DFT results

We ran r²SCAN on HSE06 geometries on O-site N next to O-site N (NO–NO) in anatase titanium dioxide [#141] (charge -1, spin 1/2, about C1 symmetry, nucleus: O with 3 Ti at 1.92 to 2.00 Å, 2.75 Å from the atom with the most spin) (remark: this charge is never the stable one; in a test radical the isotropic part was over 25% off the all-electron value) and found that its isotropic ¹⁷O hyperfine constant A_iso is -11.1 MHz and its anisotropic part b of the ¹⁷O hyperfine interaction (A∥ = a_iso + 2b) is -6.35 MHz.
When Al-site Ga next to Al-site Mg (GaAl–MgAl) in alpha-alumina (charge +1, spin 1, about C1 symmetry, nucleus: O with 3 Al at 1.83 to 1.92 Å and 1 Mg at 1.96 Å, 4.24 Å from the atom with the most spin) is calculated with PBEsol on HSE06 geometries, the isotropic ¹⁷O hyperfine constant A_iso is -3.42 MHz, the anisotropic part b of the ¹⁷O hyperfine interaction (A∥ = a_iso + 2b) is -8.56 MHz and the site spin magnetisation (Voronoi-cell integration) is 0.105 electrons.
When Hf-site Co (CoHf) in HfZrO4 (HZO) [#7] (polar orthorhombic phase, Hf and Zr in alternate (001) planes, charge -1, spin 2, about C1 symmetry, nucleus: O with 2 Zr at 2.00 to 2.13 Å and 1 Co at 2.01 Å, 2.01 Å from the atom with the most spin) is calculated with r²SCAN on HSE06 geometries (remark: in a test radical the isotropic part was over 25% off the all-electron value), the isotropic ¹⁷O hyperfine constant A_iso is -15.9 MHz and the anisotropic part b of the ¹⁷O hyperfine interaction (A∥ = a_iso + 2b) is -5.02 MHz.
When Sn-site Cd (CdSn) in rutile tin dioxide [#136] (charge +1, spin 3/2, about C1 symmetry, nucleus: O with 2 Sn at 2.12 to 2.13 Å and 1 Cd at 2.31 Å, with the most spin, mean of 2 alike) is calculated with DD-PBE0 on HSE06 geometries, the isotropic ¹⁷O hyperfine constant A_iso is -15.5 MHz, the anisotropic part b of the ¹⁷O hyperfine interaction (A∥ = a_iso + 2b) is -42.7 MHz, the oxygen-17 quadrupole coupling constant (QCC) is -13.6 MHz and the site spin magnetisation (Voronoi-cell integration) is 0.866 electrons.
We ran PBEsol on HSE06 geometries on F on O's site next to a vacancy of O in HfSiO4 [I41/amd] (charge 0, spin 1/2, about Cs symmetry, nucleus: O with 1 Si at 1.63 Å and 2 Hf at 2.12 to 2.25 Å, 3.03 Å from the atom with the most spin, mean of 2 alike) (remark: this charge is never the stable one) and found that its isotropic ¹⁷O hyperfine constant A_iso is -26.8 MHz, its anisotropic part b of the ¹⁷O hyperfine interaction (A∥ = a_iso + 2b) is -5.88 MHz and its site spin magnetisation (Voronoi-cell integration) is 0.053 electrons.
We ran DD-PBE0 on HSE06 geometries on Zr-site Mo (MoZr) in m-zirconia (charge -1, spin 3/2, about C1 symmetry, nucleus: O with 2 Zr at 2.00 to 2.13 Å and 1 Mo at 2.03 Å, 2.03 Å from the atom with the most spin) and found that its isotropic ¹⁷O hyperfine constant A_iso is 1.05 MHz, its anisotropic part b of the ¹⁷O hyperfine interaction (A∥ = a_iso + 2b) is 1.73 MHz, its oxygen-17 quadrupole coupling constant (QCC) is -1.36 MHz and its site spin magnetisation (Voronoi-cell integration) is 0.089 electrons.
We ran DFT-HSE06 on O-site S next to O-site S (SO–SO) in alpha-quartz silica [#154] (charge +1, spin 1/2, about C2 symmetry, nucleus: O with 2 Si at 1.61 to 1.62 Å, 3.38 Å from the atom with the most spin, mean of 2 alike) and found that its isotropic ¹⁷O hyperfine constant A_iso is -2.70 MHz, its anisotropic part b of the ¹⁷O hyperfine interaction (A∥ = a_iso + 2b) is -0.74 MHz, its oxygen-17 quadrupole coupling constant (QCC) is -5.37 MHz, its asymmetry parameter η is 0.26, its site spin magnetisation (Voronoi-cell integration) is 0.007 electrons and its atomic p spin population ρp (PAW sphere) is 0.003 electrons.
When C on O's site next to Ta on Hf's site in monoclinic HfO2 [P21/c] (charge 0, spin 1/2, on the O site with 4 Hf at a mean 2.20 Å, about C1 symmetry, nucleus: O with 3 Hf at 2.04 to 2.15 Å, 2.9 Å from the atom with the most spin) is calculated with PBEsol on HSE06 geometries (remark: this charge is never the stable one), the isotropic ¹⁷O hyperfine constant A_iso is -6.77 MHz, the anisotropic part b of the ¹⁷O hyperfine interaction (A∥ = a_iso + 2b) is -4.58 MHz, the oxygen-17 quadrupole coupling constant (QCC) is -0.55 MHz and the site spin magnetisation (Voronoi-cell integration) is 0.032 electrons.
We ran DD-PBE0 on HSE06 geometries on Mg-site B next to an interstitial H atom (B_Mg–H_i) in MgO (magnesium oxide) [#225] (charge +1, spin 1/2, about Cs symmetry, nucleus: O with 1 H at 1.15 Å and 5 Mg at 2.12 to 2.14 Å, 2.62 Å from the atom with the most spin) (remark: this charge is never the stable one) and found that its isotropic ¹⁷O hyperfine constant A_iso is -141 MHz, its anisotropic part b of the ¹⁷O hyperfine interaction (A∥ = a_iso + 2b) is -26.9 MHz, its oxygen-17 quadrupole coupling constant (QCC) is -4.89 MHz and its site spin magnetisation (Voronoi-cell integration) is 0.163 electrons.
We ran DD-PBE0 on HSE06 geometries on Ge-site Mn (MnGe) in rutile germanium dioxide [#136] (charge 0, spin 3/2, about D2h symmetry, nucleus: O with 3 Ge at 1.88 to 1.92 Å, 4.32 Å from the atom with the most spin, mean of 2 alike) and found that its isotropic ¹⁷O hyperfine constant A_iso is 0.32 MHz, its anisotropic part b of the ¹⁷O hyperfine interaction (A∥ = a_iso + 2b) is 0.23 MHz, its oxygen-17 quadrupole coupling constant (QCC) is 8.08 MHz and its site spin magnetisation (Voronoi-cell integration) is -0.005 electrons.
When Os on Ti's site in tetragonal SrTiO3 [I4/mcm] (charge +3, spin 1/2, about C1 symmetry, nucleus: O with 1 Os at 1.87 Å, 1 Ti at 2.16 Å and 2 Sr at 2.81 to 2.82 Å, 1.87 Å from the atom with the most spin, mean of 2 alike) is calculated with r²SCAN on HSE06 geometries (remark: some of the distortion may be the host's own; in a test radical the isotropic part was over 25% off the all-electron value), the isotropic ¹⁷O hyperfine constant A_iso is -11.3 MHz and the anisotropic part b of the ¹⁷O hyperfine interaction (A∥ = a_iso + 2b) is -16.2 MHz.
When a vacancy on the O sublattice (VO) in hexagonal lanthanum oxide [#164] (charge -2, spin 1, on the O site with 4 La at a mean 2.39 Å, about C3v symmetry, nucleus: O with 4 La at 2.35 to 2.48 Å, 8.49 Å from the atom with the most spin) is calculated with r²SCAN on HSE06 geometries (remark: in a test radical the isotropic part was over 25% off the all-electron value), the isotropic ¹⁷O hyperfine constant A_iso is 2.42 MHz and the anisotropic part b of the ¹⁷O hyperfine interaction (A∥ = a_iso + 2b) is 0.17 MHz.
We ran r²SCAN on HSE06 geometries on Ca on Y's site next to Hf on Y's site in cubic Y2O3 [Ia-3] (charge -1, spin 1/2, on the Y site with 6 O at a mean 2.28 Å and the Y site with 6 O at a mean 2.28 Å, about C1 symmetry, nucleus: O with 4 Y at 2.22 to 2.28 Å, 4.15 Å from the atom with the most spin) (remark: in a test radical the isotropic part was over 25% off the all-electron value) and found that its isotropic ¹⁷O hyperfine constant A_iso is -18.2 MHz and its anisotropic part b of the ¹⁷O hyperfine interaction (A∥ = a_iso + 2b) is -3.89 MHz.
When La on Zr's site next to a vacancy of O in ZrSiO4 [I41/amd] (charge -2, spin 1/2, about Cs symmetry, nucleus: O with 1 Si at 1.60 Å, 1 Zr at 2.15 Å and 1 La at 2.39 Å, 2.15 Å from the atom with the most spin) is calculated with r²SCAN on HSE06 geometries (remark: in a test radical the isotropic part was over 25% off the all-electron value), the isotropic ¹⁷O hyperfine constant A_iso is 2.37 MHz and the anisotropic part b of the ¹⁷O hyperfine interaction (A∥ = a_iso + 2b) is -1.50 MHz.
We ran DD-PBE0 on HSE06 geometries on O-site F next to Ga-site Li (FO–LiGa) in beta-gallium oxide [#12] (charge +2, spin 3/2, on the Ga site with 4 O at a mean 1.84 Å and the O site with 4 Ga at a mean 2.01 Å, about Cs symmetry, nucleus: O with 3 Ga at 1.86 to 1.97 Å, 4.91 Å from the atom with the most spin, mean of 2 alike) (remark: the ground state is unsure) and found that its isotropic ¹⁷O hyperfine constant A_iso is -12.7 MHz, its anisotropic part b of the ¹⁷O hyperfine interaction (A∥ = a_iso + 2b) is -7.71 MHz, its oxygen-17 quadrupole coupling constant (QCC) is 3.46 MHz and its site spin magnetisation (Voronoi-cell integration) is 0.130 electrons.
When Zn-site Pd (PdZn) in B4 zinc oxide (charge 0, spin 1, about Cs symmetry, nucleus: O with 3 Zn at 1.93 to 1.97 Å and 1 Pd at 2.13 Å, 2.13 Å from the atom with the most spin, mean of 2 alike) is calculated with DFT-HSE06, the isotropic ¹⁷O hyperfine constant A_iso is -12.0 MHz, the anisotropic part b of the ¹⁷O hyperfine interaction (A∥ = a_iso + 2b) is -6.52 MHz, the oxygen-17 quadrupole coupling constant (QCC) is -0.82 MHz, the asymmetry parameter η is 0.85, the site spin magnetisation (Voronoi-cell integration) is 0.100 electrons and the s-projected spin magnetization within the atom's PAW sphere is 0.004 electrons.